First-principles data

When the band of the O-H stretch of OH bonded to Hf (one mode per cell) at the reacting site after the step Hf-O-H* + Hf(NMe2)4 → Hf-O-Hf(NMe2)3* + HNMe2 (earlier: HfCl4 binds at O-H and loses Cl as HCl, then H2O replaces the grafted group's Cl with OH, releasing HCl (three times)) on α-cristobalite SiO2(101) with 4.9 single silanols per nm² (1.6 nm² cell) is calculated with r2SCAN+rVV10 (remark: not checked against measurements; the product may have lower forms), the absolute IR intensity A per cell (E-field perpendicular to the surface) is 15 km/mol.
We ran PBEsol on the band of the rock of CH3 bonded to C (mixed with the rock of CH2 bonded to C and N; the 3rd highest in wavenumber of 3 such; one mode per cell) at the reacting site after the step Hf(NEtMe)4 → Hf(NEtMe)3* + NEtMe* on bare (0001) surface of β-Si3N4 (1.5 nm² cell) (remark: not checked against measurements; the product may have lower forms; rough, from few k-points) and found that its in-plane IR intensity per cell (x + y) is 1.7 km/mol.
When the band of the Si-H stretch of SiH bonded to Ge and two Si (one mode per cell) at the reacting site after the step AsH3(g) → AsH2* + H* (at two bonded surface atoms (bare Ge and bare Ge)) on otherwise H-terminated Si(110) (1.3 nm² cell) is calculated with rev-vdW-DF2 (remark: not checked against measurements; the product may have lower forms), the absolute IR intensity A per cell (E-field perpendicular to the surface) is 4.2 km/mol.
We ran PBEsol on the band of the C-H stretch of CH3 bonded to Mo and Si (the highest in wavenumber of 3 such; 2 modes per cell) at the reacting site after the step SiHMe3 → SiMe3* + H* on clean Mo(110) (1.1 nm² cell) (remark: not checked against measurements; the product may have lower forms) and found that its absolute IR intensity A per cell (E-field perpendicular to the surface) is 2.9 km/mol.
When the band of the bend of OH bonded to Ga and In (the 2nd highest in wavenumber of 4 such; one mode per cell) at the reacting site before the step O-H* + O-AlCl2* → (O)2AlCl* + HCl (earlier: AlCl3 monomer binds at O-H and loses Cl as HCl) on InGaZnO4 (amorphous, surface OH: 6.9 nm⁻²) (1.2 nm² cell) is calculated with PBEsol (remark: not checked against measurements; one small patch, and a learned potential made the glass; other bonds also changed, which the equation doesn't show; rough, from few k-points), the in-plane IR intensity per cell (x + y) is 170 km/mol.
When the band of the bend of OH bonded to two Al (mixed with the Al-O stretch of O bonded to two Al and Zn; the 3rd highest in wavenumber of 4 such; 4 modes per cell) at the reacting site after the step O-SiMe3* + ZnEt2 → O-ZnEt* + SiMe3Et (earlier: SiMe3(NMe2) binds at O-H and loses NMe2 as HNMe2) on surface-hydroxylated α-Al2O3(0001) with bridge-bonded OH at an areal density of 15.3 nm⁻² (1.4 nm² cell) is calculated with rev-vdW-DF2 (remark: not checked against measurements; the product may have lower forms; less sure, as it couples to atoms that were held), the absolute IR intensity A per cell (E-field perpendicular to the surface) is 53 km/mol.
When the band of the bend of CH bonded to two C and two Ta (mixed with the bend of CH bonded to two C and Ta; C-C stretch of CH bonded to two C and Ta; the 4th highest in wavenumber of 9 such; 2 modes per cell) at the reacting site after the step RuCp2 → Ru(C5H5)* + C5H5* on bare Ta(110) (1.2 nm² cell) is calculated with PBEsol (remark: not checked against measurements; the product may have lower forms), the absolute IR intensity A per cell (E-field perpendicular to the surface) is 0.8 km/mol.
We ran PBEsol on the band of the antisymmetric deformation of CH3 bonded to N (mixed with the umbrella of CH3 bonded to N; the higher in wavenumber of 2 such; 2 modes per cell) at the reacting site before the step NMe2* → MeN=CH2* + H* (earlier: NMe2 is adsorbed alone) on clean Ru(0001) (1.0 nm² cell) (remark: not checked against measurements) and found that its absolute IR intensity A per cell (E-field perpendicular to the surface) is 2.3 km/mol.
When the band of the torsion of CH3 bonded to two Rh (one mode per cell) at the reacting site after the step AlMe3 → AlMe2* + Me* on clean Rh(111) (1.0 nm² cell) is calculated with r2SCAN+rVV10 (remark: not checked against measurements; the product may have lower forms), the absolute IR intensity A per cell (E-field perpendicular to the surface) is 0.0 km/mol.
When the band of the antisymmetric N-H stretch of NH2 bonded to Hf (2 modes per cell) at the reacting site after the step N-H* + N-Hf(NH2)3* → (N)2Hf(NH2)2* + NH3 (earlier: HfCl4 binds at N-H and loses Cl as HCl, then NH3 replaces the grafted group's Cl with NH2, releasing HCl (three times)) on AlN(10-10) passivated with one NH2 group on every outermost Al and one H atom on every outermost N (0.9 nm² cell) is calculated with PBEsol (remark: not checked against measurements; the product may have lower forms; rough, from few k-points), the in-plane IR intensity per cell (x + y) is 34 km/mol.
When the band of the Hf-O stretch of OH bonded to three Hf (the lower in wavenumber of 2 such; one mode per cell) at the reacting site before the step O-H* + O-HfCl3* → (O)2HfCl2* + HCl (earlier: HfCl4 binds at O-H and loses Cl as HCl; one surface proton had also moved) on hydroxylated m-HfO2(001) with 7.6 bridging OH/nm² (1.1 nm² cell) is calculated with rev-vdW-DF2 (remark: not checked against measurements; less sure, as it couples to atoms that were held), the absolute IR intensity A per cell (E-field perpendicular to the surface) is 0.8 km/mol.